DFT results

Pd<sub>2</sub>Se<sub>3</sub>SnTe<sub>3</sub> (No. 156); HSE06+D3(BJ); calculated band gap: 0.00 eV
B<sub>2</sub>Cu<sub>2</sub>S<sub>3</sub>Se (No. 1); r2SCAN meta-GGA; calculated band gap: 1.80 eV